Calculated properties

crystal	symmetry	method	result
KPmTe4	P4/nbm, #125	r2SCAN+rVV10	valence-band hole effective mass within the ab plane 0.26 m_0; effective hole mass along the crystallographic c axis 16 m_0
Ba2AlTaO6	R-3m	r2SCAN	valence-band hole effective mass within the ab plane 2.5 m_0; effective hole mass along the crystallographic c axis 7.0 m_0
IrPSe	Pbca, #61	r2SCAN	effective hole mass along the crystallographic c axis 0.54 m_0; hole mass along the b-axis 0.64 m_0; effective mass of holes in the a direction 0.81 m_0
Rb2AgAlAs2	Ibam, #72	r2SCAN+rVV10	effective hole mass along the crystallographic c axis 0.30 m_0; effective mass of holes in the a direction 0.55 m_0; hole mass along the b-axis 9.5 m_0
CsCeF5	P21/c	r2SCAN	effective hole mass along a direction tilted 3° from the c axis 4.9 m_0; mh at 3° to the (100) plane normal 16 m_0; hole mass along the b-axis 48 m_0
BaW2O6(TeO3)	Pnma, #62	r2SCAN	hole mass along the b-axis 4.2 m_0; effective mass of holes in the a direction 7.6 m_0; effective hole mass along the crystallographic c axis 8.8 m_0
CsNbO3	P21/c, #14	r2SCAN	mh* (6° from a) 2.8 m_0; mh* (6° from c*) 14 m_0
C8H20BNaO4	P21212, #18	r2SCAN+rVV10	effective mass of holes in the a direction 12 m_0; effective hole mass along the crystallographic c axis 37 m_0
RbNa2VS4	I-42m, #121	r2SCAN+rVV10	valence-band hole effective mass within the ab plane 2.2 m_0; effective hole mass along the crystallographic c axis 1.5 m_0
MnPt3Se8	R-3m, #166	r2SCAN+rVV10	valence-band hole effective mass within the ab plane 1.7 m_0; effective hole mass along the crystallographic c axis 0.48 m_0
C7H12Cl6N6O6	C2	r2SCAN+rVV10	effective hole mass along the crystallographic c axis 1.6 m_0
Ba4AlSbO8	Cmmm, #65	r2SCAN	effective mass of holes in the a direction 1.0 m_0; effective hole mass along the crystallographic c axis 1.7 m_0; hole mass along the b-axis 8.6 m_0
Zn2As2O7	C2/m, #12	r2SCAN	hole mass along the b-axis 0.91 m_0; hole effective mass at 15° from [101] 1.6 m_0; hole effective mass at 4° from [10−1] 7.2 m_0
Si2(CN2)N2	Aea2, #41	r2SCAN	hole mass along the b-axis 1.8 m_0; effective mass of holes in the a direction 4.2 m_0; effective hole mass along the crystallographic c axis 6.5 m_0
K2AmTe3O12	R-3m, #166	r2SCAN	valence-band hole effective mass within the ab plane 14 m_0; effective hole mass along the crystallographic c axis 7.7 m_0
MgSO4	I41/amd, #141	r2SCAN	valence-band hole effective mass within the ab plane 2.1 m_0; effective hole mass along the crystallographic c axis 9.2 m_0